Calculated properties

1. Cu₂HgSSe₃Si (No. 8): r2SCAN meta-GGA E_form -0.39 eV per atom
2. AgScSeSrTe₂ (No. 36): DFT (PBEsol) conduction-band effective mass 0.69 m_0
3. (100) As₂CaO₈V surface (No. 12), t_film = 8.0 Å: r2SCAN meta-GGA ionization potential 7.32 eV
4. CaPdNiP2 (I-4m2), (100) surface, 4.0 Å film: DFT-LDA (remark: doubtful: it includes the strain energy of another functional's geometry) surface energy σ 1.20 J/m²